Computed values

Task: estimate the PBEsol ΔSCF on HSE06 geometries result for an O atom (bonded to 3 Hf at 2.02 to 2.29 Å; 2.1 Å from the defect's centre; 5.6 Å into the amorphous HfO2 from the interface) at an O vacancy (charge +2; 5.8 Å into the amorphous HfO2 from the interface) in a stack of amorphous HfO2 on amorphous InGa3Zn2O8 (remark: atoms' shifts narrowly missed their lab check; one small model of the interface; includes this model's interface dipole).
Answer: O 1s binding energy shift relative to the average inside the defect-free amorphous InGa3Zn2O8 -0.34 eV, O 1s initial-state shift with respect to the average binding energy in the interior of the amorphous InGa3Zn2O8 without the defect -0.34 eV and O 1s final-state shift, referenced to the mean peak position in the interior of the pristine amorphous InGa3Zn2O8 0.00 eV

Q: What does transition-state theory on rev-vdW-DF2//r2SCAN+rVV10 give for tricarbonyl(trimethylenemethane)ruthenium adsorbed on a full inhibitor layer of butylphosphonic acid (bound by BuPO3H2 + H* → PC4H10O3* + H2; 5.1 per nm²), less one molecule per cell, on Si(100)-(2×1):H with one H per dimer atom (1.18 nm² cell, gas at 10 Pa) (remark: not checked against measurements; with estimated vibrations)?
A: The log10 of the fractional coverage of physisorbed or chemisorbed intact molecules in equilibrium with the gas at 250 °C, not counting reactions is -9.6.

Task: estimate the HSE06 (relaxed in HSE06) + transition-state theory with r2SCAN prefactors result for interstitial H in amorphous InGaZnO4 (cooled at 3 K/ps) (remark: a learned potential made the glass; the activation energy is too high, to judge by measurements).
Answer: standard deviation over samples of the activation energy of the defect's diffusivity at charge +1, 100 to 400 °C 0.19 eV

Q: What does GGA-PBEsol give for layered hexagonal (held flat) Al0.67Sc0.33N with B on 8.33% of the cation sites (clamped to the wurtzite phase's (0001) plane at +1% biaxial strain, one quasi-random Al28Sc16B4N48 cell) (remark: not checked against measurements)?
A: The a is 3.284 angstrom and the unit-cell parameter c is 4.509 angstrom.

Task: estimate the r2SCAN+rVV10//rev-vdW-DF2 result for H loss from adsorbed cyclopentadienyl to give cyclo[CCHCHCHCH]* and H* on Mo(110) (remark: not checked against measurements).
Answer: ΔrE for separately adsorbed species -0.41 eV

Task: estimate the PBEsol on r2SCAN geometries result for Cu on N's site in Ta4N3 (space group I4/mmm) (an ordered alloy, the lowest of the inequivalent sites, rich limits set by the pure elements or spontaneous vacancies, ignoring other compounds) (remark: not checked against measurements).
Answer: solution energy of Cu under Ta-rich conditions, relative to bulk Cu 3.65 eV and solution energy of Cu under N-rich conditions, relative to bulk Cu 4.99 eV

Q: What does r2SCAN ΔSCF on r2SCAN+rVV10 geometries give for a C atom (bonded to 2 H, O and C) of intact adsorbed EtOH on Al(111) (clean surface) (coverage 0.91 per nm²) (remark: its lab check passed, but had no case like this; the hole is probably overscreened in this small cell)?
A: The EB(C 1s) (EF = 0, calibrated to one experimental line) is 287.41 eV.

Task: estimate the rev-vdW-DF2 result for free-standing 2H-phase WS2 monolayer with one S atom replaced by NH2 (remark: such values missed their lab check).
Answer: (+/0) CTL above the VBM 1.00 eV, (+/0) CTL below the CBM 0.87 eV, vacuum-aligned ε(+1/0) -4.93 eV, (0/−) CTL above the VBM 1.73 eV, (0/−) CTL below the CBM 0.14 eV and vacuum-aligned ε(0/-1) -4.20 eV

Q: What does scalar-relativistic MP2 give for a pair of neutral Co and Ru atoms in vacuum (lowest electronic state found, head-on collision, by centre-of-mass energy) (remark: not checked against measurements; less sure, as one determinant describes the pair poorly)?
A: The classical turning point at 100 eV is 1.005 angstrom and the classical turning point at 300 eV is 0.802 angstrom.

Task: estimate the LAK on r2SCAN geometries result for an In atom (with a share of the trapped electrons; neighbours O at 2.07, 2.21, 2.24 and 2.33 Å; nearest metal In at 2.84 Å; 2.47 Å from the defect) at interstitial H (charge -1; as a hydroxyl; nearest metals In at 2.4 Å, In at 2.5 Å, In at 2.8 Å, In at 2.9 Å and In at 2.9 Å) in amorphous phase of In-Ga-Zn-O with 4:1:1 cation stoichiometry (remark: such values missed their lab check, which had only other elements; a learned potential made the glass; it may ionize in a larger cell; metals trap two of the electrons, and in HSE06 such forms are almost never as stable as charge +1; includes a lasting rearrangement of the glass).
Answer: ¹¹⁵In quadrupolar coupling constant C_Q -149 MHz and EFG asymmetry parameter η 0.78

Task: estimate the PBEsol on r2SCAN+rVV10 geometries result for Be-substituted rocksalt MgO (1 Be_Mg per 16-f.u. cell) ((001) film at -2% biaxial strain, space group Cm, pseudocubic axes a ≤ b) (remark: not checked against measurements).
Answer: average BEC of Mg along a 1.94 e, average Born dynamical charge of Mg along b 1.94 e, mean Z*cc(Mg) 1.97 e, average BEC of Be along a 2.12 e, average Born dynamical charge of Be along b 2.12 e and mean Z*cc(Be) 2.01 e

Task: estimate the r²SCAN result for Sb-doped Si3Ge (P-4m2, 1.5×10²¹ cm⁻³, 4.17% of Si sites substituted) (ordered alloy, periodic array of neutral dopants, site beside 2 Si and 2 Ge, at the undoped r2SCAN lattice, site symmetry mm2, no spin-orbit coupling) (remark: the same calculation in HSE06 missed its lab check; another form is close in energy, and other methods may prefer it).
Answer: calculated doped-minus-undoped band gap difference using the host-like band edges -0.011 eV

Q: What does PBEsol with a finer k-mesh on r2SCAN+rVV10 geometries give for a ferroelectric Pca2_1 Hf0.5Zr0.5O2(001) film sandwiched between Ti-terminated TiN(111) electrodes under short-circuit conditions (8 cation planes thick, ordered alloy, rock-salt TiN strained to fit the film, abrupt single-domain model, polarization counted from cubic fluorite, with 1/6 O removed for each outermost cation at its top interface, polarized away from the top interface) (remark: the same calculation in HSE06 missed its lab check; the film became distorted at an interface)?
A: The electron SBH at the interface on the tail side of the polarization vector is 0.68 eV, the Schottky barrier for electrons ΦBn (P toward the contact) is 0.43 eV, the p-type SBH (polarization away from the interface) is 3.33 eV and the hole injection barrier at the electrode to which the polarization points is 3.57 eV.

Task: estimate the PBEsol (partly with r2SCAN force constants) + T-matrix and Boltzmann transport result for a F dopant on a N site in zinc-blende BN (charge +2, no free-carrier scattering, 1e20 defects/cm³, 300 K, relaxation-time approximation) (remark: the same calculation in r2SCAN missed its lab check on dopants that give free carriers; the defect's scattering is probably a little low).
Answer: phonon frequency at 50% cumulative lattice thermal conductivity 9.3 THz and phonon mean free path at 50% cumulative thermal conductivity 190 nm

Task: estimate the r2SCAN-D4//ωB97X-D3(BJ) result for GaF3 + HCOOH → Ga(HCOO)F2 + HF (gas-phase protonolysis).
Answer: 298 K reaction enthalpy -49.7 kJ mol⁻¹

Task: estimate the PBEsol + Boltzmann transport with a constant mean free path result for ZrCuSiP (space group P4/nmm) (r2SCAN structure) (remark: the same calculation in r2SCAN missed its lab check; so anisotropic that a polycrystal's value can lie far from the mean).
Answer: apparent carrier density 1/(e·abs(⟨RH⟩)) at 295 K 0.792 ×10²² cm⁻³ and ratio of Hall mobility to mean free path (in nm) at 295 K 2.51 cm2/V·s

Task: estimate the HSE result for the N_O defect in a-Ga-Zn-O (Ga/Zn = 1/1) (at an O site originally bonded to Ga at 1.80 Å, Ga at 1.83 Å, Zn at 1.95 Å) (remark: a learned potential made the glass; not checked against measurements, and a related check on crystals missed; a single hole may be bound too weakly; one site in one model).
Answer: effective electron–electron correlation energy U 0.59 eV

Q: What does a collision-limit estimate on PBE0-D3(BJ) give for the gas-phase reaction [CoCl2]2 → 2 CoCl2 (remark: not checked against measurements; a ground state's spin is unsure)?
A: The upper bound on log10(k∞/s⁻¹) at 200 °C is 3.1, the upper bound on log10(k∞/s⁻¹) at 300 °C is 5.6 and the upper bound on log10(k∞/s⁻¹) at 400 °C is 7.4.

Task: estimate the LDA on r2SCAN+rVV10 geometries result for a free-standing (001) film of 6 cation layers cut from polar orthorhombic (Pca21) Hf0.5Zr0.5O2 (polar axis c, Hf and Zr in alternate planes, with 2 × (OH⁻ added on the positive face and H⁺ added on the negative face) per 26 Å² cell, faces named by its polarization as cut) (remark: not checked against measurements; the film left that phase as it relaxed, and what it became depends on the search; sensitive to the arrangement of H).
Answer: vacuum level offset ΔE_vac (positive polar face minus negative polar face) 0.00 eV

Q: What does r2SCAN+rVV10//rev-vdW-DF2 give for NH3* → NH2* + H* on the Si-terminated NiSi2(111) surface (remark: the same calculation in rev-vdW-DF2 missed its lab check)?
A: The ETS − EIS, with the adsorbed reactant as initial state is 0.94 eV and the transition-state energy relative to the gas-phase reactant is -0.01 eV.

Task: estimate the r2SCAN with half a core hole result for an O atom (neighbours In at 2.09 Å (which has 5 O), In at 2.12 Å (4 O), In at 2.23 Å (6 O), In at 2.47 Å (7 O); 2.52 Å from the defect) at an O vacancy (charge 0; the missing O was bonded to 3 In; nearest metals In at 1.8 Å, In at 1.9 Å, In at 2.5 Å, In at 3.2 Å and Zn at 3.5 Å) in amorphous phase of In-Ga-Zn-O with 2:1:2 cation stoichiometry (1 eV broadening, energy scale calibrated to ZnO's measured peak) (remark: such values missed their lab check; a learned potential made the glass).
Answer: O K-edge XANES onset energy at σ = 0.25 Mb 531.02 eV, absorption-weighted mean photon energy ⟨E⟩ at the O K edge from 528 to 548 eV 538.15 eV, energy of the 1st of 3 peaks in the oxygen K-edge X-ray absorption spectrum 533.7 eV, energy of the 2nd of 3 peaks in the O K-edge XANES 538.5 eV and O K-edge XANES peak position (peak 3 of 3) 542.9 eV

Task: estimate the RPBE//rev-vdW-DF2 result for the reaction Si(CH3)3(N(CH3)2)* → Si(CH3)2(N(CH3)2)* + CH3* on W(110).
Answer: transition-state energy relative to the gas-phase reactant 1.35 eV

Task: estimate the ωB97M-V//r2SCAN+rVV10 result for InMe3 adsorbed on hydroxylated rutile SnO2(110), with 4.7 terminal OH and 4.7 bridging OH per nm² (coverage 0.78 per nm², intact) (remark: not checked against measurements; depends on the slab's thickness; at best metastable, as a reacted form is lower in r2SCAN+rVV10).
Answer: E_ads (negative for stable adsorption) -0.89 eV

Q: What does transition-state theory with Eckart tunneling on ωB97M-V//ωB97X-D3(BJ) give for the gas-phase reaction RuCp2 + Si(NH2)4 → Ru(NHSi(NH2)3)Cp + CpH (second reactant: a molecular model of an amino group; surface modeled: silicon nitride) (remark: not checked against measurements; another of the model's groups binds in the highest saddle, which may lie too low)?
A: The log₁₀ reaction probability per collision (100 °C, high-pressure limit) is -33.0, the log₁₀ reaction probability per collision (200 °C, high-pressure limit) is -27.2, the log₁₀ reaction probability per collision (300 °C, high-pressure limit) is -23.3 and the log₁₀ reaction probability per collision (400 °C, high-pressure limit) is -20.6.

Q: What does r2SCAN+rVV10 give for polar orthorhombic (Pca21) Hf0.5Zr0.5O2 ((011) film at 0% biaxial strain, one quasi-random Hf16Zr16O64 cell, single domain, axis 1 the long one and 3 along the polarization as counted from fluorite) (remark: not checked against measurements)?
A: The elastic stiffness constant C44 is 93 GPa, the elastic stiffness constant C55 is 95 GPa and the elastic stiffness constant C66 is 135 GPa.

Q: What does vdW-DF2 give for θ-TaN(0001) with a full layer of NH in the next N sites and adsorbed MoO2Cl2 (coverage 1.12 per nm², intact) (remark: not checked against measurements; an idealized termination)?
A: The E_ads (negative for stable adsorption) is -0.84 eV.

Q: What does PBE0-D3(BJ) on r2SCAN+rVV10 geometries give for one CH4 molecule in hydrogen-containing amorphous carbon (36 at.% H, cell formula C96H54) (at one cell's bottleneck, centred 1.65 Å from the nearest atom of the undisturbed glass, closest contact H to H 1.74 Å) (remark: not checked against measurements; the glass is a bond-switching model)?
A: The permeation activation energy EP (maximum along the most favorable pathway through the glass, measured from the free gas) is 1.99 eV and the Ea for diffusion (highest transition state on the easiest route through the glass vs. the most stable site) is 2.41 eV.

Q: What does ωB97M-V//ωB97X-D3(BJ) give for the gas-phase dissociation GeHI2⁻ → GeI2 + H⁻ (remark: not checked against measurements)?
A: The dissociation energy D_0 is 3.98 eV.

Task: estimate the r²SCAN result for Si on Al's site next to a vacancy of O in theta-Al2O3 (space group C2/m) (in its lowest form at each charge) (remark: not checked against measurements).
Answer: lowest principal value of the force dipole tensor at defect charge q = +1, Fermi level at the top of the valence band (positive when it dilates the crystal) -10.2 eV, middle principal elastic dipole moment at charge +1, Fermi level at VBM (sign convention: positive expands the crystal) -5.7 eV and P1 in the +1 charge state for EF = Ev (elastic dipole principal values ordered P1 ≥ P2 ≥ P3, positive for dilatation of the crystal) 1.4 eV

Q: What does CCSD(T)//ωB97X-D3(BJ) give for the gas-phase protolysis GeH4 + HCl → GeH3Cl + H2?
A: The 298 K reaction enthalpy is -50.7 kJ mol⁻¹.

Task: estimate the LAK on r2SCAN geometries result for an O atom (bonded to 3 In at 2.09 to 2.30 Å) in amorphous phase of In-Ga-Zn-O with 10:1:1 cation stoichiometry (defect-free, quenched sample 4) (remark: such values missed their lab check; a learned potential made the glass).
Answer: electric quadrupole coupling constant C_Q of the O-17 nucleus 4.71 MHz

Q: What does scalar-relativistic r2SCAN give for a pair of neutral Fe and Cu atoms in vacuum (lowest electronic state found, the interaction energy over the bare nuclei's repulsion) (remark: not checked against measurements)?
A: The ratio of the interatomic potential to the unscreened nuclear Coulomb repulsion at 2 Å is -0.000253.